cubic Ni4SiGeO8 (F-43m, No. 216), (001) plane strained biaxially by -3% by PBE → magnetic moment per atom 0.57 μ_B/atom
α-BiBO, (100) in-plane biaxial strain of +2.25%, no out-of-plane cell relaxation by PBE → E_strained − E_unstrained 5.071 meV per atom, average in-plane stress (σxx + σyy)/2 (tensile > 0) 2.788 GPa